| crystal | symmetry | system | method | remark | result |
|---|---|---|---|---|---|
| BaSrCaFeO₅ | Imm2, orthorhombic | P = 8 GPa | PBEsol+SOC | doubtful | net magnetic moment μ 0.25 μB per atom |
| Cd₆Te₅Se | Cm, monoclinic | - | bond-order (force field) | - | mean atomic volume 32.9 Å3/atom |